WTiO₄ (space group Cmmm, no. 65), uniaxial strain ∥ [001]: +3% by PBEsol -> longest distance from W to its first shell of neighbours 2.022 Å, mean transverse strain -0.940 %
Ti₂W₅ (space group Fmmm, no. 69), uniaxial strain ∥ [001]: +0.75% by PBEsol -> longest distance from W to its first shell of neighbours 2.752 Å, mean transverse strain -0.217 %
Ta4WTiC6 (space group C2/m), +2.4% biaxial strain in the (100) plane by r2SCAN -> longest distance from W to its first shell of neighbours 2.267 Å, strain normal to the (100) plane -1.603 %
W3Re (space group Immm), -1.6% uniaxial strain along [010] by r2SCAN -> longest distance from W to its first shell of neighbours 2.764 Å, mean transverse strain 0.487 %
W₄SSe₆Te (space group Cm, no. 8), under biaxial strain of -2.25% in the (100) plane by r2SCAN+D3(BJ) -> longest distance from W to its first shell of neighbours 2.696 Å, strain normal to the (100) plane 1.033 %
TiWSn₄ (space group Fdd2, no. 43), under biaxial strain of +1.5% in the (001) plane by PBEsol -> longest distance from W to its first shell of neighbours 2.936 Å, strain normal to the (001) plane -1.026 %
ZrTaWSi₆ (space group P2, no. 3), uniaxial strain ∥ [010]: +1.5% by PBEsol -> longest distance from W to its first shell of neighbours 2.806 Å, mean transverse strain -0.284 %
WMo3O12 (space group Pm), +1% biaxial strain in the (001) plane by rVV10 -> longest distance from W to its first shell of neighbours 2.158 Å, strain normal to the (001) plane -1.478 %